- Ru(0001) surface with complete fcc-hollow H coverage against amorphous SiO2 with an OH density of 4.1 nm⁻², initial uptake of tricarbonyl(trimethylenemethane)ruthenium with no inhibitor, precursor at 10 Pa: transition-state theory on rev-vdW-DF2//r²SCAN+rVV10 (no better than guessing on published processes) (remark: this method missed its lab check on sticking probabilities; first steps on ideal surfaces, not a film's selectivity; one patch of a glass that a learned potential made; the limits are for a further step that takes 1 s or no time; the reference surface relaxed to a lower form; the slab has a lower form; this approach missed its lab check on selectivity) lower limit of log10 of the uptake rate on H-covered Ru over that on SiO2 (250 °C) -9.9, lower limit of log10 of the uptake rate on H-covered Ru over that on SiO2 (350 °C) -10.2, upper limit of log10 of the uptake rate on H-covered Ru over that on SiO2 (250 °C) -4.8, upper limit of log10 of the uptake rate on H-covered Ru over that on SiO2 (350 °C) -1.9